DFT results

Calculations on the ISF lying in the (111) plane of cubic Au (space group Fm3̄m, #225) (2% biaxial compressive strain in the plane) with r2SCAN meta-GGA (remark: rough) yield an expansion normal to the fault plane of 0.02 Å.

Calculations on the reaction SnH* + 3 F* → Sn vacancy + SnHF3(g) at a top Sn atom (originally bonded to 5 O and 1 F) on surface-fluorinated rutile-type SnO₂(110) with an areal F density of 9.3 nm⁻² (A = 1.29 nm² per surface cell) with RPBE//r²SCAN+rVV10 (remark: not checked against measurements; a state may be metastable; sensitive to the slab's thickness) yield a desorption energy of the volatile etch product of 2.46 eV.

With scalar-relativistic MP2, we obtain for a pair of neutral Cl and Au atoms in vacuum (lowest state found, referenced to the free atoms) (remark: not checked against measurements) a two-body interaction energy at 1.8 Å separation of -0.524 eV and a two-body interaction energy at 2 Å separation of -2.563 eV.

Calculations on an O atom (bonded to 1 In and 3 Zn; 3.80 Å from the defect) at interstitial H (charge +1; as a hydroxyl; nearest metals Zn at 2.3 Å, Zn at 2.4 Å, Zn at 2.4 Å, Zn at 2.5 Å and Zn at 2.9 Å) in amorphous indium zinc oxide with an atomic In:Zn ratio of 1:5 with LAK on r²SCAN geometries (remark: such values missed their lab check; a learned potential made the glass; includes a lasting rearrangement of the glass) yield a ¹⁷O quadrupole coupling constant (C_Q) of -1.44 MHz.

With transition-state theory on r²SCAN+rVV10 (no better than guessing on published processes), we obtain for the initial uptake of bis(ethylcyclopentadienyl)ruthenium after the inhibitor butanethiol (100 Pa; a full layer wherever it stays) on TiN(100) (bare) vs. a-Si₃N₄ (NH₂: 4.3 nm⁻², NH: 4.3 nm⁻²) (gas-phase precursor at a pressure of 10 Pa) (remark: this method missed its lab check on sticking probabilities; first steps on ideal surfaces, not a film's selectivity; one patch of a glass that a learned potential made; the slab has a lower form; this approach missed its lab check on selectivity; uptake on Si3N4 is rough; uptake on TiN(100) is rough) an orders of magnitude in uptake-rate ratio, TiN(100) over Si₃N₄, at 150 °C of -24.7, an orders of magnitude in uptake-rate ratio, TiN(100) over Si₃N₄, at 250 °C of -19.9 and an orders of magnitude in uptake-rate ratio, TiN(100) over Si₃N₄, at 350 °C of -16.6.

Calculations on Y_Hf–V_O complex at the 180° (010) domain wall in orthorhombic Pca2_1 HfO₂ (tetragonal order retained and polar layers in registry across the DW, defect charge +1, sites (0, 0, 0) and (-0.25, -0.25, 0.25) of the nonpolar reference cell, O site coordination 3, 1 pair/53 Å² of DW, DW propagation by intra-tetrahedral O displacement) with HSE06 on r²SCAN+rVV10 geometries (remark: not checked against measurements; the wall slides freely from some places; only estimated from the clean wall's barrier; uncorrected for its images' field, which can attract the wall) yield a largest overall uphill energy for the domain wall to get past the defect, easier of the two directions of 1.380 eV and an overall activation energy for the domain wall to cross the defect, harder direction of 1.452 eV.

Calculations on the gas-phase dissociation BuPO3H2⁻ → CH3CH2CH2CH2PO2OH⁻ + H (parent molecule: butylphosphonic acid) with ωB97M-V//ωB97X-D3(BJ) (remark: not checked against measurements; more diffuse functions might bind the anion more; the ion is at best metastable) yield a dissociation energy D_0 of 0.44 eV.

Calculations on the etch step PF3(g) → F (on 1 Ti) + PF2 (on 1 O and 1 Ti) (PF3 breaking its P-F bond) on pristine anatase TiO₂(101) (1.16 nm² slab model) with transition-state theory on r²SCAN+rVV10 (remark: not checked against measurements) yield a log10 reaction rate (s⁻¹ per free site, from gas, 1 Torr, 25 °C) of -3.7, a log10 reaction rate (s⁻¹ per free site, from gas, 1 Torr, 250 °C) of -1.6, a log10 reaction rate (s⁻¹ per free site, from gas, 1 Torr, 600 °C) of -0.3, a common logarithm of the rate coefficient in s⁻¹ for crossing the barrier from the adsorbed state at 25 °C of -0.7, a common logarithm of the rate coefficient in s⁻¹ for crossing the barrier from the adsorbed state at 250 °C of 4.6 and a common logarithm of the rate coefficient in s⁻¹ for crossing the barrier from the adsorbed state at 600 °C of 7.4.

Calculations on orthorhombic YCoGe₂ (space group Cmcm, #63) (DFT-r2SCAN optimised structure, c_0 < a_0 < b_0) with PBEsol + Boltzmann transport with a constant mean free path (remark: the same calculation in r2SCAN missed its lab check; so anisotropic that a polycrystal's value can lie far from the mean) yield an ordinary Hall coefficient for B ∥ a and ω_cτ ≪ 1 at 295 K (R_H < 0 for electrons) of 2.89 ×10⁻¹⁰ m³/C, an ordinary Hall coefficient for B ∥ b and ω_cτ ≪ 1 at 295 K (R_H < 0 for electrons) of 0.344 ×10⁻¹⁰ m³/C, an ordinary Hall coefficient R_0 in the low-field limit (T = 295 K, H ∥ c, negative for electrons) of 2.00 ×10⁻¹⁰ m³/C and a directional mean of the ordinary Hall coefficient for ω_cτ ≪ 1 at 295 K (R_H < 0 for electrons) of 1.75 ×10⁻¹⁰ m³/C.

Calculations on AlCl on Mo(110) with RPBE//rev-vdW-DF2 (remark: the same calculation in rev-vdW-DF2 missed its lab check; some starts fell apart, so it may be short-lived) yield an adsorption energy E_ads (negative = bound) of -2.40 eV and a formation energy relative to Al(s), HCl(g) and H₂(g) of -2.06 eV.

With BEEF-vdW on rev-vdW-DF2 geometries, we obtain for an ordered monolayer of the carboxylic acid C5H10O2 (R-COOH → RCOO* + ½ H2, R = butyl) on bare Co(0001) substrate (remark: not checked against measurements; a small difference, which magnifies errors) an incremental reaction energy per added molecule (3.81 → 4.76 nm⁻², negative if exothermic) of -1.1 eV and an incremental reaction energy per added molecule (4.76 → 5.44 nm⁻², negative if exothermic) of 0.3 eV.

Calculations on the gas-phase dissociative ionization e⁻ + 1-C6H12 → CH3CH2CHCH2CHCH2⁺ + H + 2 e⁻ (parent molecule: 1-hexene) with ωB97M-V//ωB97X-D3(BJ) yield a thermochemical threshold E_th(0 K) of 10.82 eV.

Calculations on the reaction Hf(OiPr)4 → Hf(OiPr)3* + OiPr* (Hf(OiPr)4 = tetraisopropoxohafnium) on clean ruthenium (0001) surface (supercell area 1.57 nm², p_gas = 10 Pa) with transition-state theory on r²SCAN+rVV10 (remark: this method missed its lab check on sticking probabilities; the product can fall back, so it assumes a further step that takes 1 s; the saddle may be that of another motion) yield a log10 of the net rate per site in s⁻¹ at 150 °C, ignoring competing reactions of -0.7, a log10 of the net rate per site in s⁻¹ at 250 °C, ignoring competing reactions of -0.3, a log10 of the net rate per site in s⁻¹ at 350 °C, ignoring competing reactions of -0.1 and a log10 of the net rate per site in s⁻¹ at 450 °C, ignoring competing reactions of 0.1.

With LAK on r²SCAN geometries, we obtain for an O atom (bonded to 1 Ga and 2 Zn at 1.79 to 2.05 Å) in amorphous InGaZnO4 (defect-free, quenched sample 3) (remark: such values missed their lab check; a learned potential made the glass; the sign means little, as η is near 1) a ¹⁷O quadrupole coupling constant (C_Q) of 4.16 MHz.

With HSE06 ΔSCF, we obtain for a Si atom (bonded to 3 O at 1.62 to 1.67 Å and 1 Si at 2.51 Å; 1.4 Å from the defect's centre; 2.4 Å into the amorphous SiO2 from the Si/SiO2 interface at the channel's upper face) at an O vacancy (charge 0; 2.2 Å into the amorphous SiO2 from the Si/SiO2 interface at the channel's upper face) in a stack of Hf₀.₅Zr₀.₅O₂-on-SiO₂ dielectric stack on the (001) surface of silicon (remark: atoms' shifts narrowly missed their lab check; one small model of the interface; the frozen core made Si's shifts 12% too large in test molecules) a Si 2p binding energy shift with respect to the same atom without the defect of -0.66 eV.

With r²SCAN+rVV10//rev-vdW-DF2, we obtain for CH₃CH(C)NCHCNCCH₂* → CH₃CH(C)NCHCNCCH* + H* on Ni(111) (remark: not checked against measurements) an energy of reaction with all species adsorbed separately of -0.10 eV.

With HSE06 hybrid DFT, we obtain for a Ga atom (bonded to 5 O at 1.77 to 2.02 Å; 0.5 Å into the amorphous SiO2 from the interface) in a stack of a-SiO₂/(010) β-Ga₂O₃ heterostructure (remark: one small model of the interface) an IAO partial charge on Ga in the ground state of 1.18 e.

Calculations on the reaction cyclo[CH(SiH2)CHCHCHCH]* → cyclo[CH(SiH)CHCHCHCH]* + H* on Si-terminated TaSi2(10-12) with r²SCAN+rVV10//rev-vdW-DF2 (remark: not checked against measurements) yield an energy of reaction with all species adsorbed separately of 0.10 eV.

With LC-ωPBE-D3(BJ)/SMD//B3LYP-D4, we obtain for the aqueous cleavage of the Si-B bond of Si(OH)3-BH3⁻ (a cluster model of boron-doped silicon) by OH⁻ (dissociative route in 1 M etchant with 3 extra explicit solvent waters) (remark: this method missed its lab check; continuum solvation is poor at so high a charge) an activation free energy at 25 °C (largest rise from the reactants or any earlier minimum) of 138.6 kJ mol⁻¹ and a log₁₀(k_TST/s⁻¹) per bond (25 °C, [etchant] = 1 M) of -11.5.

Calculations on a Sn atom occupying an Al lattice site (SnAl) in monoclinic ordered Sc₀.₁₂₅Al₀.₈₇₅N (space group Cm, #8) (ordered alloy, Wyckoff position 2a, coordinated by 4 N at an average distance of 1.91 Å) with r2SCAN meta-GGA yield an unpaired electron number in the q = +1 state of 0.0, an unpaired electron number in the q = 0 state of 1, an unpaired electron number in the q = -1 state of 0.0, an unpaired electron number in the q = -2 state of 1, a Sn local moment for q = 0 (PAW sphere) of 0.17 Bohr magnetons and a Sn local moment for q = -2 (PAW sphere) of 0.15 Bohr magnetons.

Calculations on the bimolecular oxidative-addition reaction between Mo(CO)₅(g) and HI(g) producing MoHI(CO)₅(g) with transition-state theory with Eckart tunneling on ωB97M-V//ωB97X-D3(BJ) (remark: this method missed its lab check on rates; in ωB97M-V at 300 °C it's limited by collisions, so only an upper bound; part of the path wasn't followed, so the barrier may be higher; one step's saddle wasn't found in DFT; overstated, as the saddle lies below the reactants; may be far slower at low pressure) yield a log10 per-collision reaction probability (HPL, 100 °C) of 0.0, a log10 per-collision reaction probability (HPL, 200 °C) of 0.0, a log10 per-collision reaction probability (HPL, 300 °C) of 0.0 and a log10 per-collision reaction probability (HPL, 400 °C) of 0.0.

With PBEsol + Boltzmann transport with a constant mean free path, we obtain for orthorhombic Rh₂Sb (space group Pnma, #62) (structure optimized with r2SCAN, axes chosen so that c > a > b) (remark: the same calculation in r2SCAN missed its lab check) an ordinary Hall coefficient for B ∥ a and ω_cτ ≪ 1 at 295 K (R_H < 0 for electrons) of -0.249 ×10⁻¹⁰ m³/C, an ordinary Hall coefficient for B ∥ b and ω_cτ ≪ 1 at 295 K (R_H < 0 for electrons) of 10.3 ×10⁻¹⁰ m³/C, an ordinary Hall coefficient R_0 in the low-field limit (T = 295 K, H ∥ c, negative for electrons) of 3.29 ×10⁻¹⁰ m³/C and a directional mean of the ordinary Hall coefficient for ω_cτ ≪ 1 at 295 K (R_H < 0 for electrons) of 4.46 ×10⁻¹⁰ m³/C.

With transition-state theory on optB88-vdW//r²SCAN+rVV10, we obtain for RuO4 adsorbed on a full inhibitor layer of benzotriazole (bound by benzotriazole → C6H4N3* + ½ H2; 4.7 per nm²), less one molecule per cell, on bare Cu(111) (1.48 nm² cell) (remark: not checked against measurements; it binds more strongly between the inhibitors; the adsorbed precursor is ionized, so this holds only at about one per cell; with estimated vibrations) an activation energy of non-dissociative desorption at 250 °C (Arrhenius) of 0.56 eV, a log10 k_des (k_des in s⁻¹) for desorption of the intact molecule at 150 °C of 8.7, a log10 k_des (k_des in s⁻¹) for desorption of the intact molecule at 250 °C of 10.0 and a log10 k_des (k_des in s⁻¹) for desorption of the intact molecule at 350 °C of 10.9.

With r²SCAN+rVV10, we obtain for the etch step (*Si)SiCl3 + Cl(g) → *Si• + SiCl4(g) (Cl• breaking the last Si-Si back bond) on Si(111):H with one H per top Si (A = 1.15 nm² per surface cell) (remark: this method missed its lab check on barriers; a barrierless path may exist; a lower path may exist; semilocal DFT tends to lower or remove radicals' barriers; the saddle covers only part of the step; the saddle may be that of another motion) an intrinsic barrier from the adsorbed state of 0.01 eV, an energy barrier of the back reaction from the adsorbed products of 1.62 eV and an overall energy barrier, desorption included (largest energy rise from any state to any later state) of 0.31 eV.